We ran GGA-PBEsol on CdHfAs2O8 (No. 119) (-2.4% biaxial strain in the (001) plane, other dimensions held) and found that its mean in-plane stress, positive in tension is -9.443 GPa. When ZnGePSb (I212121) is calculated with GGA-PBEsol, the energy of formation is -0.04 eV per atom.